Computed values

amorphous InGaZnO4, O atom (bonded to 1 In and 3 Zn; 2.70 Å from the defect) at interstitial H (charge -1; as H on metal; nearest metals Ga at 1.7 Å, Zn at 1.8 Å, Ga at 2.9 Å, Zn at 2.9 Å and Ga at 3.2 Å)
functional: r²SCAN
remark: such values missed their lab check; a learned potential made the glass; usually not the lowest form at this charge
NQCC C_Q for ¹⁷O: 2.05 MHz
EFG asymmetry parameter η: 0.25